Computed values

orthorhombic cobalt nickel boride (CoNi3B2) in Fmm2, -1.5% [001] uniaxial strain by PBE => DOS near E_F (about ±0.2 eV) 0.705 states/eV per atom, spin polarization near the Fermi level -15.28 %, largest atomic spin magnetic moment 0.709 Bohr magnetons, ΔE vs. the undeformed cell 2.132 meV atom⁻¹, uniaxial tensile stress (negative in compression) -5.447 GPa